Calculated properties

When AlLi$_3$GeO$_5$ (space group #33) is calculated with r²SCAN+rVV10, the modulus of elasticity in shear is 52 GPa and the E is 130 GPa. When ZrSiSb (space group #129) is calculated with DFT-r2SCAN, the modulus of elasticity in shear is 88 GPa and the E is 209 GPa. We ran DFT-r2SCAN on GaLi$_3$GeO$_5$ (space group #33) and found that its modulus of elasticity in shear is 47 GPa and its E is 119 GPa. When Pr2NiIr3 (space group R-3m) is calculated with DFT-r2SCAN, the modulus of elasticity in shear is 63 GPa and the E is 169 GPa. We ran DFT-r2SCAN on LaHg5 (space group P-62m) and found that its modulus of elasticity in shear is 10 GPa and its E is 29 GPa. We ran DFT-r2SCAN on CdPt$_5$As (space group #123) and found that its modulus of elasticity in shear is 64 GPa and its E is 173 GPa. We ran DFT-r2SCAN on GaLa$_2$N$_3$ (space group #15) and found that its modulus of elasticity in shear is 64 GPa and its E is 166 GPa. When Ga$_2$Sr$_3$O$_6$ (space group #139) is calculated with r²SCAN+U, the modulus of elasticity in shear is 61 GPa and the E is 158 GPa.